Computed values

According to r2SCAN meta-GGA, tetragonal Hf2CoZn [P4/mmm, #123] has a bulk modulus B of 135 GPa.
At the r2SCAN meta-GGA level, orthorhombic LaCuZn2 [Cmcm, #63] shows a bulk modulus B of 74 GPa.